First-principles data

[r²SCAN+rVV10] rubidium lanthanum cerium telluride Rb3LaCe2Te6 (C2/m): theoretical smallest valence-to-conduction band separation at the same k-point = 1.06 eV, bandgap calculated with spin–orbit coupling (SOC) = 1.00 eV